DFT results

compound	symmetry	method	volume [Å³/atom]
Ba₄CdTe₅ (barium cadmium telluride)	No. 139	vdW-DF2	44.7